With PET-OMat-S (machine-learned potential), we obtain for La5As4Sb (I4/mmm) (+1.5% equibiaxial strain in (001), other strain components zero) an elastic strain energy of 6.615 meV per atom and an average in-plane stress (σxx + σyy)/2 (tensile > 0) of 2.195 GPa.
With MACE-MPA-0 (machine-learned potential), we obtain for TiWN2 (P3m1) (uniaxial [1-100] strain of -0.8%) (remark: doubtful: it relaxed to a cell whose proportions differ from the given one's by over 8%) an elastic strain energy of 0.186 meV per atom and a stress along the uniaxial loading direction (positive for tension) of -0.686 GPa.
With r²SCAN+D3(BJ), we obtain for Sb8Se9 (R-3m) (ε_biax = +1% in the (0001) plane) an elastic strain energy of 1.463 meV per atom and an average in-plane stress (σxx + σyy)/2 (tensile > 0) of 0.832 GPa.
With r²SCAN+D3(BJ), we obtain for laitakarite (Bi4Se3) (uniaxial [0001] strain of +2.4%) an elastic strain energy of 1.272 meV per atom and a stress along the uniaxial loading direction (positive for tension) of 0.540 GPa.
Calculations on Mg2SnSiAs4 (I-4) (+2% equibiaxial strain in (100), other strain components zero) with PET-MAD-S 1.6 (machine-learned potential) yield an elastic strain energy of 7.592 meV per atom and an average in-plane stress (σxx + σyy)/2 (tensile > 0) of 2.275 GPa.
With MACE-MPA-0 (machine-learned potential), we obtain for La6AgAuO12 (C2/m) (ε_biax = -1.5% in the (001) plane) an elastic strain energy of 5.186 meV per atom and an average in-plane stress (σxx + σyy)/2 (tensile > 0) of -3.527 GPa.
With DFT-PBEsol, we obtain for K4Ag3AuZr2S8 (C2) (+1.6% [001] uniaxial strain, lateral dimensions fixed) an elastic strain energy of 0.632 meV per atom and a stress along the uniaxial loading direction (positive for tension) of 0.562 GPa.
Calculations on Bi2Si3O9 (P63/m) (+0.75% biaxial strain in the (10-10) plane) with SevenNet-l3i5 (machine-learned potential) yield an elastic strain energy of 0.530 meV per atom and an average in-plane stress (σxx + σyy)/2 (tensile > 0) of 0.769 GPa.